Relaxed structures from a DFT study of interstitial H near the interface of Al2SiO5 on GaN(0001)

They can include metastable forms and reference structures, such as a clean host or a free molecule. Learned potentials proposed many of the starting structures, and made any amorphous part.

A periodic cell (Al30Ga75H5N75O76Si15, net moment 1 μB), relaxed in HSE06:
276
Lattice="11.4785 0 0 -0.4415 11.47 0 0.5053 -0.5656 23.5528" pbc="T T T"
N 3.583 0.909 0.033
N 7.227 8.591 0.045
N 0.989 10.123 0.043
N 0.466 1.65 0.062
N 2.693 3.946 0.081
N 8.062 5.536 0.07
N 10.275 7.832 0.061
N 9.378 10.862 0.075
Ga 8.455 0.711 0.501
Ga 5.379 1.481 0.496
Ga 7.564 3.717 0.545
Ga 3.635 7.524 0.523
Ga 10.683 2.989 0.644
Ga 4.503 4.502 0.574
Ga 1.41 5.276 0.61
Ga 9.865 5.983 0.59
Ga 6.688 6.81 0.622
Ga 0.58 8.317 0.65
Ga 5.841 9.82 0.563
Ga 2.811 10.542 0.594
Ga 2.24 2.177 0.688
Ga 8.927 9.073 0.711
Ga -0.336 11.366 0.719
N 8.467 0.67 2.482
N 5.391 1.427 2.478
N 7.591 3.718 2.51
N 4.506 4.482 2.544
N 9.814 6.007 2.543
N 3.622 7.549 2.514
N 5.837 9.867 2.528
N 2.289 2.171 2.611
N 10.686 2.958 2.59
N 1.421 5.262 2.556
N 6.718 6.795 2.576
N 0.555 8.309 2.584
N 8.932 9.093 2.623
N 2.749 10.599 2.557
N -0.347 11.36 2.636
Ga 6.711 0.171 3.17
Ga 3.64 0.905 3.198
Ga 8.905 2.45 3.171
Ga 5.826 3.211 3.157
Ga 2.748 3.975 3.184
Ga 11.138 4.748 3.2
Ga 8.036 5.504 3.169
Ga 4.942 6.272 3.163
Ga 1.895 7.025 3.184
Ga 10.245 7.788 3.182
Ga 7.147 8.58 3.199
Ga 4.071 9.325 3.177
Ga 0.998 10.095 3.236
Ga 9.35 10.882 3.227
Ga 0.526 1.682 3.252
N 6.72 0.167 5.133
N 8.92 2.445 5.128
N 5.827 3.212 5.115
N 2.748 3.959 5.141
N 11.139 4.74 5.146
N 8.03 5.5 5.124
N 4.944 6.275 5.123
N 1.895 7.003 5.111
N 10.215 7.79 5.11
N 4.058 9.339 5.145
N 3.626 0.906 5.157
N 0.54 1.673 5.198
N 7.146 8.584 5.153
N 0.977 10.072 5.198
N 9.372 10.876 5.175
Ga 0.529 8.24 5.668
Ga 8.485 0.672 5.797
Ga 5.389 1.44 5.773
Ga 2.313 2.189 5.812
Ga 10.683 2.959 5.779
Ga 7.59 3.716 5.758
Ga 4.508 4.495 5.762
Ga 1.434 5.235 5.776
Ga 9.797 6.007 5.756
Ga 6.704 6.786 5.754
Ga 3.636 7.551 5.778
Ga 8.92 9.084 5.777
Ga 5.817 9.854 5.79
Ga 2.74 10.601 5.838
Ga 11.583 -0.112 5.852
N 0.455 7.898 7.542
N 8.504 0.674 7.748
N 5.406 1.475 7.721
N 10.677 2.988 7.728
N 7.591 3.715 7.712
N 4.506 4.511 7.719
N 1.445 5.187 7.723
N 9.772 5.98 7.698
N 6.698 6.796 7.707
N 3.629 7.564 7.73
N 8.935 9.094 7.735
N 5.812 9.865 7.746
N 11.568 -0.033 7.819
N 2.315 2.19 7.786
N 2.781 10.669 7.803
H 0.694 8.826 7.941
Ga 6.721 0.193 8.342
Ga 11.138 4.76 8.341
Ga 8.019 5.508 8.302
Ga 10.195 7.75 8.339
Ga 7.149 8.582 8.346
Ga 3.686 0.96 8.423
Ga 0.512 1.756 8.402
Ga 8.929 2.467 8.373
Ga 5.827 3.254 8.361
Ga 2.768 3.975 8.394
Ga 4.942 6.285 8.387
Ga 1.913 6.946 8.366
Ga 4.045 9.332 8.441
Ga 9.371 10.866 8.44
Ga 1.064 10.426 8.709
N 8.075 5.564 10.229
N 6.71 0.245 10.266
N 8.948 2.507 10.337
N 5.82 3.29 10.31
N 11.164 4.782 10.295
N 4.939 6.276 10.347
N 1.89 7.075 10.292
N 10.318 7.841 10.269
N 7.15 8.581 10.284
N 3.655 0.95 10.4
N 0.499 1.734 10.371
N 2.741 4.024 10.365
N 4.065 9.324 10.399
N 9.319 10.882 10.424
N 1.009 10.302 10.689
Ga 9.835 6.069 10.843
Ga 5.418 1.497 10.944
Ga 2.287 2.227 10.905
Ga 7.603 3.814 10.856
Ga 6.72 6.794 10.879
Ga 0.6 8.39 10.901
Ga 5.854 9.895 10.886
Ga 8.434 0.731 10.969
Ga 10.694 3.042 10.981
Ga 4.499 4.527 11.042
Ga 1.426 5.324 10.953
Ga 8.916 9.036 10.992
Ga 11.461 0.006 11.131
Ga 3.633 7.537 11.094
Ga 2.868 10.642 11.207
H 9.019 8.654 12.475
O 6.07 10.351 12.59
O 7.574 3.856 12.704
O 9.794 5.704 12.686
O 6.853 6.431 12.667
O 0.957 8.193 12.724
O 8.336 1.115 12.838
O 5.455 1.843 12.808
O 2.232 2.112 12.768
O 11.105 3.197 12.889
O 4.164 4.181 12.915
O 1.182 5.472 12.852
O 3.562 7.084 12.868
O 3.401 10.486 12.949
O 11.06 0.44 12.952
Al 7.109 2.294 13.42
Al 0.611 1.827 13.545
Al 11.134 4.87 13.487
Al 8.201 5.457 13.499
Al 3.866 2.26 13.614
Al 2.16 6.663 13.776
Al 9.484 0.231 13.911
O 8.156 10.122 14.021
Si 6.468 10.095 14.09
Si 0.57 8.835 14.155
Al 6.367 7.068 14.269
Si 4.289 4.787 14.442
O 1.366 10.21 14.427
Si 2.891 10.829 14.416
O 10.515 8.903 14.463
O 8.14 7.063 14.605
O 5.951 8.669 14.612
O 3.443 0.933 14.684
O 5.57 5.627 14.829
Al 8.857 8.658 14.842
O 8.787 4.509 14.866
O 7.125 2.427 15.091
O 4.108 3.277 15.136
O 2.961 5.529 15.094
O 1.173 7.556 15.054
O 6.48 -0.272 15.156
O 0.783 1.758 15.215
O 11.204 5.284 15.264
O 9.712 0.796 15.486
O 3.569 10.313 15.868
Si 9.78 4.789 16.032
Al 0.125 6.786 16.415
O 8.638 9.255 16.414
Al 1.092 0.868 16.595
Si 6.688 2.452 16.585
Al 5.634 -0.363 16.656
Al 3.661 2.41 16.738
O 5.325 1.531 16.837
O 10.116 3.411 16.87
O 0.802 10.618 16.88
Al 9.499 1.383 17.038
O 1.767 3.545 16.976
Al 2.787 5.06 16.964
O 9.704 6.141 16.957
O 6.612 3.898 17.235
O 2.711 1.017 17.333
O 1.479 6.212 17.409
O 11.186 8.188 17.368
Al 2.678 10.674 17.415
O 7.78 1.617 17.539
Al 0.239 3.27 17.711
O 4.014 3.894 17.741
O 3.9 6.617 17.699
O 6.719 6.783 17.753
Si 8.161 9.711 17.828
O 6.548 10.139 17.764
O 11.314 1.413 17.89
Si 0.417 9.452 17.956
O 9.376 -0.269 18.237
Al 8.442 6.74 18.229
O 2.043 9.078 18.195
O 4.237 10.827 18.226
Si 5.326 6.899 18.532
Al 2.425 7.343 18.451
Al 5.56 4.081 18.602
O 8.46 8.451 18.811
O 11.327 4.098 19.189
Al 5.457 10.062 19.221
O 11.26 10.215 19.192
Al 10.76 0.163 19.253
O 8.842 5.308 19.264
O 4.971 8.307 19.275
Al 7.541 1.725 19.398
O 9.171 2.537 19.439
O 6.196 2.81 19.643
O 5.377 5.583 19.554
Si 9.762 4.082 19.661
O 7.102 0.073 19.982
O 2.068 6.956 20.047
O 10.686 0.9 20.906
O 5.351 10.014 21.081
O 1.738 -0.384 21.311
O 7.668 1.981 21.339
O 1.419 2.554 21.307
O 10.112 3.807 21.29
O 2.322 4.715 21.305
O 9.387 7.294 21.304
O 6.346 7.483 21.349
O 4.607 2.611 21.412
O 2.922 9.035 21.368
O 8.034 9.833 21.353
Al 9.437 2.135 21.543
Si 6.236 2.928 21.511
O 6.686 4.471 21.5
Al 5.657 5.865 21.509
O 0.292 6.02 21.473
Si 2.406 6.345 21.492
O 4.042 6.672 21.505
Al 4.602 8.428 21.53
O 0.229 8.638 21.456
Si 6.755 10.784 21.486
Al 0.459 4.22 21.555
Al 7.923 8.119 21.703
Al 0.832 0.982 21.762
Al 3.047 3.196 21.79
Si 1.515 9.58 21.822
Si 10.872 7.306 21.86
H 4.037 0.342 22.567
H 8.515 4.979 22.605
H 9.888 10.223 22.611
N 7.176 -0.354 23.256
N 9.462 1.918 23.433
N 6.31 2.675 23.413
N 2.309 6.509 23.366
N 11.685 4.151 23.499
N 5.468 5.702 23.526
N 4.624 8.73 23.494

A periodic cell (Al30Ga75H5N75O76Si15, net moment 1 μB), relaxed in HSE06:
276
Lattice="11.4785 0 0 -0.4415 11.47 0 0.5053 -0.5656 23.5528" pbc="T T T"
N 3.586 0.925 0.034
N 0.993 10.136 0.047
N 0.467 1.663 0.063
N 2.695 3.963 0.093
N 8.074 5.551 0.08
N 10.282 7.846 0.071
N 7.236 8.601 0.051
N 9.379 10.87 0.08
Ga 8.458 0.725 0.495
Ga 5.384 1.494 0.494
Ga 7.572 3.731 0.546
Ga 3.636 7.534 0.536
Ga 10.685 3.002 0.648
Ga 4.508 4.514 0.582
Ga 1.419 5.297 0.633
Ga 9.872 6.005 0.616
Ga 6.693 6.822 0.627
Ga 5.848 9.832 0.562
Ga 2.817 10.556 0.593
Ga 2.242 2.192 0.692
Ga 0.585 8.331 0.659
Ga 8.934 9.081 0.725
Ga -0.334 11.38 0.718
N 8.471 0.687 2.478
N 5.399 1.444 2.475
N 7.599 3.738 2.514
N 3.617 7.56 2.531
N 5.848 9.88 2.527
N 2.291 2.192 2.615
N 10.69 2.978 2.593
N 4.511 4.495 2.551
N 1.427 5.293 2.582
N 9.825 6.036 2.571
N 6.723 6.808 2.582
N 0.561 8.331 2.59
N 8.946 9.099 2.639
N 2.758 10.617 2.554
N -0.346 11.378 2.634
Ga 6.716 0.186 3.166
Ga 3.646 0.926 3.19
Ga 0.528 1.699 3.249
Ga 8.91 2.466 3.172
Ga 5.834 3.227 3.159
Ga 2.751 3.996 3.193
Ga 11.143 4.765 3.213
Ga 8.045 5.523 3.18
Ga 4.946 6.286 3.167
Ga 1.885 7.06 3.229
Ga 10.272 7.814 3.227
Ga 7.155 8.591 3.203
Ga 4.081 9.338 3.171
Ga 1.004 10.115 3.231
Ga 9.351 10.897 3.224
N 6.722 0.181 5.128
N 3.635 0.935 5.146
N 8.925 2.461 5.129
N 5.836 3.229 5.119
N 8.049 5.522 5.138
N 4.95 6.286 5.125
N 4.074 9.349 5.134
N 0.54 1.692 5.195
N 2.745 3.988 5.151
N 11.145 4.757 5.159
N 1.87 7.06 5.172
N 10.264 7.826 5.171
N 7.157 8.592 5.155
N 0.99 10.12 5.176
N 9.367 10.889 5.17
Ga 11.577 -0.094 5.828
Ga 8.484 0.688 5.79
Ga 5.394 1.454 5.772
Ga 2.313 2.208 5.805
Ga 10.689 2.975 5.784
Ga 7.599 3.734 5.761
Ga 4.512 4.508 5.766
Ga 1.434 5.271 5.791
Ga 9.818 6.034 5.772
Ga 6.709 6.798 5.762
Ga 3.646 7.565 5.783
Ga 0.553 8.339 5.811
Ga 8.925 9.098 5.79
Ga 5.829 9.865 5.783
Ga 2.759 10.622 5.801
N 8.498 0.685 7.739
N 5.386 1.463 7.721
N 10.698 2.973 7.734
N 7.602 3.73 7.715
N 4.504 4.507 7.72
N 1.436 5.275 7.739
N 9.83 6.033 7.715
N 6.707 6.795 7.714
N 3.655 7.553 7.725
N 8.927 9.093 7.744
N 5.825 9.868 7.739
N 11.574 -0.103 7.795
N 2.305 2.206 7.776
N 0.548 8.347 7.755
N 2.757 10.637 7.756
Ga 6.717 0.195 8.338
Ga 8.052 5.53 8.3
Ga 3.644 0.929 8.4
Ga 0.525 1.692 8.388
Ga 8.937 2.472 8.368
Ga 5.824 3.247 8.355
Ga 2.753 4.005 8.385
Ga 11.153 4.757 8.35
Ga 4.947 6.276 8.39
Ga 1.888 7.062 8.38
Ga 10.268 7.82 8.353
Ga 7.152 8.579 8.354
Ga 4.065 9.328 8.412
Ga 9.352 10.866 8.419
Ga 1.004 10.123 8.465
H 2.323 8.882 9.374
N 8.074 5.545 10.227
N 6.711 0.229 10.263
N 8.947 2.492 10.329
N 5.815 3.263 10.304
N 11.164 4.751 10.302
N 1.89 7.032 10.332
N 10.309 7.81 10.293
N 7.146 8.566 10.295
N 3.639 0.912 10.374
N 0.5 1.695 10.353
N 2.74 3.997 10.356
N 4.94 6.253 10.352
N 4.087 9.298 10.395
N 9.303 10.861 10.399
N 0.962 10.183 10.514
Ga 7.597 3.793 10.848
Ga 9.83 6.037 10.843
Ga 5.403 1.467 10.933
Ga 2.286 2.197 10.88
Ga 6.72 6.775 10.879
Ga 5.863 9.888 10.898
Ga 8.436 0.719 10.956
Ga 10.697 3.006 10.971
Ga 4.498 4.501 11.036
Ga 1.427 5.279 10.963
Ga 0.576 8.319 10.951
Ga 8.913 9.019 10.992
Ga 11.472 -0.053 11.051
Ga 3.642 7.509 11.113
Ga 2.815 10.597 11.121
H 9.029 8.664 12.479
O 6.014 10.354 12.608
O 2.231 2.088 12.743
O 7.57 3.832 12.696
O 9.792 5.674 12.689
O 6.849 6.409 12.666
O 8.34 1.092 12.826
O 5.451 1.824 12.793
O 0.963 8.173 12.759
O 11.075 0.388 12.902
O 11.102 3.162 12.878
O 4.154 4.16 12.91
O 1.178 5.447 12.862
O 3.562 7.065 12.889
O 3.3 10.455 12.887
Al 7.107 2.268 13.411
Al 0.612 1.783 13.513
Al 11.13 4.833 13.487
Al 8.194 5.433 13.495
Al 3.861 2.243 13.599
Al 2.147 6.651 13.784
Al 9.496 0.196 13.88
O 8.144 10.097 14.002
Si 6.459 10.08 14.092
Si 0.555 8.815 14.185
Al 6.358 7.044 14.268
Si 4.276 4.767 14.438
O 1.339 10.196 14.445
Si 2.869 10.804 14.38
O 10.498 8.879 14.471
O 3.451 0.902 14.648
O 8.13 7.038 14.605
O 5.951 8.649 14.608
O 5.559 5.603 14.826
Al 8.837 8.636 14.839
O 8.77 4.486 14.865
O 7.113 2.406 15.083
O 4.094 3.255 15.129
O 2.952 5.511 15.097
O 1.158 7.535 15.078
O 6.486 -0.289 15.164
O 0.781 1.719 15.185
O 11.196 5.253 15.263
O 9.715 0.763 15.459
O 3.558 10.289 15.837
Si 9.769 4.763 16.025
Al 0.106 6.758 16.432
O 8.617 9.238 16.408
Al 5.618 -0.373 16.647
Al 1.081 0.839 16.574
Si 6.681 2.439 16.579
Al 3.644 2.401 16.737
O 5.317 1.519 16.836
O 10.106 3.376 16.849
O 0.783 10.593 16.881
Al 9.494 1.357 17.009
O 1.769 3.514 16.96
Al 2.779 5.042 16.961
O 9.7 6.116 16.953
O 6.601 3.886 17.228
O 2.704 0.989 17.302
O 1.47 6.185 17.418
O 11.173 8.162 17.388
Al 2.665 10.644 17.386
O 7.783 1.615 17.534
Al 11.711 3.247 17.688
O 4.006 3.883 17.742
O 3.895 6.608 17.697
O 6.714 6.773 17.75
Si 8.152 9.7 17.825
O 6.542 10.133 17.767
O 11.309 1.394 17.872
Si 0.406 9.431 17.966
O 9.376 -0.282 18.224
Al 8.436 6.731 18.228
O 2.035 9.057 18.187
O 4.221 10.803 18.207
Si 5.321 6.892 18.53
Al 2.418 7.325 18.45
Al 5.554 4.077 18.598
O 8.456 8.442 18.808
O 11.319 4.099 19.147
Al 10.757 0.153 19.246
Al 5.446 10.054 19.214
O 11.254 10.202 19.2
O 8.841 5.309 19.27
O 4.969 8.3 19.274
Al 7.54 1.73 19.396
O 9.167 2.543 19.456
O 6.196 2.815 19.645
O 5.372 5.579 19.555
Si 9.772 4.087 19.656
O 7.101 0.08 19.978
O 2.07 6.96 20.053
O 10.689 0.902 20.898
O 5.351 10.017 21.075
O 1.742 -0.375 21.312
O 7.666 1.985 21.344
O 1.42 2.568 21.32
O 10.136 3.814 21.284
O 2.323 4.726 21.32
O 9.392 7.3 21.312
O 8.034 9.839 21.349
O 4.609 2.623 21.421
O 6.349 7.49 21.355
O 2.924 9.039 21.374
Al 9.44 2.145 21.53
Si 6.24 2.937 21.516
O 6.691 4.48 21.505
Al 5.66 5.872 21.515
O 0.297 6.03 21.485
Si 2.409 6.356 21.501
O 4.045 6.678 21.51
Al 4.605 8.433 21.537
O 0.232 8.647 21.463
Si 6.754 10.79 21.479
Al 0.467 4.233 21.591
Al 7.927 8.126 21.707
Al 0.832 0.991 21.761
Al 3.05 3.208 21.802
Si 1.518 9.59 21.826
Si 10.876 7.316 21.869
H 4.038 0.361 22.568
H 8.539 4.999 22.615
H 9.888 10.225 22.616
N 7.178 -0.345 23.251
N 9.468 1.932 23.428
N 6.315 2.69 23.419
N 2.314 6.523 23.376
N 11.691 4.17 23.524
N 5.472 5.715 23.536
N 4.629 8.739 23.499

A periodic cell (Al30Ga75H5N75O76Si15, charge -1), relaxed in HSE06:
276
Lattice="11.4785 0 0 -0.4415 11.47 0 0.5053 -0.5656 23.5528" pbc="T T T"
N 3.586 0.926 0.028
N 7.234 8.6 0.044
N 0.992 10.135 0.04
N 0.466 1.662 0.058
N 2.694 3.963 0.087
N 8.072 5.548 0.075
N 10.278 7.843 0.065
N 9.377 10.87 0.074
Ga 8.458 0.723 0.505
Ga 5.385 1.493 0.495
Ga 3.636 7.533 0.536
Ga 7.571 3.729 0.551
Ga 4.507 4.512 0.582
Ga 1.416 5.294 0.632
Ga 9.871 6.001 0.614
Ga 6.694 6.821 0.628
Ga 5.847 9.83 0.562
Ga 2.817 10.556 0.591
Ga 2.24 2.193 0.692
Ga 10.685 3 0.654
Ga 0.583 8.33 0.655
Ga 8.931 9.081 0.723
Ga -0.336 11.379 0.717
N 8.472 0.684 2.482
N 5.403 1.443 2.468
N 7.599 3.735 2.513
N 4.51 4.492 2.546
N 3.617 7.557 2.521
N 5.848 9.879 2.519
N 2.758 10.619 2.543
N 2.288 2.194 2.609
N 10.691 2.975 2.595
N 1.425 5.291 2.574
N 9.825 6.029 2.563
N 6.724 6.807 2.577
N 0.558 8.329 2.579
N 8.941 9.101 2.632
N -0.348 11.377 2.627
Ga 6.715 0.181 3.175
Ga 3.647 0.93 3.184
Ga 8.911 2.463 3.182
Ga 5.834 3.225 3.164
Ga 2.749 3.997 3.201
Ga 11.145 4.763 3.222
Ga 8.045 5.521 3.185
Ga 4.947 6.284 3.169
Ga 1.884 7.058 3.225
Ga 10.265 7.81 3.221
Ga 7.152 8.592 3.212
Ga 4.08 9.337 3.17
Ga 1.003 10.113 3.229
Ga 9.354 10.893 3.235
Ga 0.529 1.693 3.26
N 6.723 0.174 5.132
N 3.64 0.951 5.125
N 8.928 2.456 5.133
N 5.839 3.229 5.117
N 8.047 5.518 5.136
N 4.953 6.282 5.116
N 10.245 7.818 5.149
N 4.073 9.348 5.118
N 0.542 1.683 5.2
N 2.742 3.994 5.152
N 11.149 4.754 5.163
N 1.871 7.059 5.155
N 7.149 8.593 5.157
N 0.992 10.115 5.16
N 9.374 10.884 5.176
Ga 8.488 0.679 5.803
Ga 5.397 1.453 5.777
Ga 2.315 2.211 5.812
Ga 10.695 2.969 5.797
Ga 7.601 3.731 5.768
Ga 4.512 4.508 5.771
Ga 1.437 5.283 5.815
Ga 9.818 6.031 5.778
Ga 6.708 6.796 5.769
Ga 3.645 7.564 5.783
Ga 0.539 8.33 5.793
Ga 8.92 9.093 5.799
Ga 5.813 9.859 5.811
Ga 2.763 10.634 5.786
Ga 11.592 -0.111 5.86
N 8.504 0.675 7.748
N 5.402 1.47 7.72
N 10.707 2.964 7.743
N 7.607 3.725 7.718
N 4.509 4.5 7.721
N 9.822 6.017 7.717
N 6.712 6.79 7.716
N 3.673 7.531 7.702
N 0.487 8.317 7.696
N 8.909 9.091 7.749
N 2.779 10.699 7.699
N 11.606 -0.137 7.82
N 2.304 2.223 7.777
N 1.442 5.302 7.755
N 5.791 9.858 7.758
Ga 6.711 0.176 8.343
Ga 8.052 5.525 8.306
Ga 10.253 7.813 8.347
Ga 3.65 0.944 8.387
Ga 0.535 1.665 8.396
Ga 8.942 2.463 8.371
Ga 5.83 3.245 8.359
Ga 2.746 4.022 8.389
Ga 11.167 4.759 8.355
Ga 4.947 6.275 8.384
Ga 1.893 7.15 8.42
Ga 7.13 8.586 8.361
Ga 9.376 10.856 8.427
Ga 3.958 9.314 8.468
Ga 1.1 10.03 8.506
H 2.252 8.904 9.16
N 8.079 5.544 10.233
N 6.715 0.23 10.269
N 8.947 2.49 10.334
N 5.818 3.261 10.308
N 11.164 4.745 10.31
N 4.944 6.251 10.35
N 10.326 7.812 10.295
N 7.161 8.565 10.304
N 3.642 0.904 10.368
N 0.499 1.694 10.364
N 2.744 3.981 10.361
N 1.892 6.996 10.371
N 4.125 9.301 10.443
N 9.305 10.863 10.41
N 0.948 10.202 10.596
Ga 7.6 3.793 10.848
Ga 9.841 6.042 10.842
Ga 5.4 1.46 10.93
Ga 2.29 2.182 10.878
Ga 6.721 6.777 10.874
Ga 5.873 9.886 10.914
Ga 8.437 0.716 10.957
Ga 10.698 3.003 10.969
Ga 4.497 4.501 11.027
Ga 1.432 5.263 10.972
Ga 0.614 8.325 10.951
Ga 8.93 9.016 10.992
Ga 11.474 -0.055 11.075
Ga 3.641 7.515 11.111
Ga 2.816 10.576 11.123
H 9.039 8.671 12.486
O 6.047 10.378 12.62
O 7.569 3.838 12.7
O 9.794 5.678 12.696
O 6.852 6.416 12.666
O 8.338 1.103 12.833
O 5.446 1.828 12.797
O 2.232 2.087 12.751
O 0.986 8.149 12.788
O 11.064 0.402 12.926
O 11.097 3.164 12.888
O 4.155 4.166 12.91
O 1.186 5.433 12.882
O 3.58 7.06 12.9
O 3.321 10.508 12.904
Al 7.101 2.274 13.408
Al 0.61 1.79 13.516
Al 11.133 4.836 13.488
Al 8.193 5.439 13.492
Al 3.86 2.256 13.598
Al 2.139 6.674 13.766
Al 9.495 0.214 13.889
O 8.157 10.11 14.026
Si 6.472 10.091 14.103
Si 0.569 8.818 14.2
Al 6.357 7.055 14.26
Si 4.272 4.787 14.431
Si 2.873 10.831 14.391
O 10.512 8.877 14.491
O 1.348 10.205 14.451
O 8.131 7.049 14.607
O 5.957 8.66 14.615
O 3.447 0.932 14.685
O 5.557 5.619 14.828
Al 8.846 8.642 14.841
O 8.751 4.497 14.876
O 7.106 2.409 15.083
O 4.097 3.273 15.129
O 2.949 5.521 15.101
O 1.171 7.545 15.104
O 6.494 -0.284 15.182
O 0.775 1.721 15.192
O 11.187 5.26 15.269
O 9.709 0.772 15.473
O 3.559 10.306 15.849
Si 9.759 4.772 16.027
Al 0.11 6.761 16.434
O 8.626 9.229 16.42
Al 1.073 0.834 16.576
Si 6.671 2.44 16.577
Al 5.614 -0.369 16.653
Al 3.633 2.394 16.715
O 5.309 1.52 16.838
O 10.098 3.381 16.85
O 1.762 3.514 16.946
Al 2.776 5.039 16.946
O 0.778 10.588 16.886
Al 9.487 1.377 17.016
O 9.693 6.12 16.962
O 6.592 3.887 17.23
O 2.692 0.99 17.317
O 1.468 6.178 17.424
O 11.176 8.152 17.412
Al 2.663 10.649 17.396
O 7.772 1.616 17.535
Al 11.708 3.249 17.678
O 3.993 3.875 17.74
O 3.894 6.61 17.698
O 6.713 6.773 17.761
Si 8.152 9.699 17.832
O 6.541 10.128 17.774
O 11.304 1.396 17.875
Si 0.405 9.429 17.974
O 9.368 -0.281 18.234
Al 8.436 6.732 18.233
O 2.035 9.058 18.195
O 4.22 10.806 18.218
Al 2.415 7.321 18.45
Si 5.317 6.889 18.534
Al 5.539 4.07 18.596
O 8.452 8.442 18.819
O 11.319 4.096 19.142
Al 10.752 0.158 19.245
Al 5.445 10.051 19.217
O 11.252 10.208 19.203
O 8.841 5.306 19.273
O 4.965 8.298 19.279
Al 7.538 1.732 19.395
O 9.169 2.539 19.44
O 6.193 2.814 19.645
O 5.363 5.573 19.554
Si 9.772 4.081 19.651
O 7.096 0.084 19.983
O 2.067 6.96 20.055
O 10.688 0.903 20.899
O 5.351 10.015 21.075
O 1.74 -0.377 21.307
O 7.671 1.992 21.339
O 1.421 2.566 21.314
O 10.136 3.805 21.278
O 2.321 4.725 21.314
O 9.39 7.303 21.305
O 6.35 7.487 21.348
O 8.033 9.84 21.345
O 4.609 2.627 21.416
O 2.924 9.041 21.367
Al 9.441 2.141 21.539
Si 6.241 2.939 21.515
O 6.693 4.481 21.5
Al 5.66 5.87 21.516
O 0.286 6.024 21.476
Si 2.412 6.354 21.5
O 4.046 6.677 21.505
Al 4.604 8.432 21.534
O 0.233 8.642 21.457
Si 6.754 10.791 21.481
Al 0.465 4.23 21.588
Al 7.926 8.127 21.703
Al 0.832 0.99 21.759
Al 3.049 3.208 21.799
Si 1.518 9.588 21.823
Si 10.873 7.313 21.865
H 4.039 0.364 22.563
H 8.533 4.995 22.61
H 9.882 10.227 22.611
N 7.179 -0.344 23.248
N 9.467 1.929 23.431
N 6.315 2.689 23.413
N 2.311 6.521 23.367
N 11.689 4.166 23.517
N 5.472 5.713 23.529
N 4.628 8.738 23.492
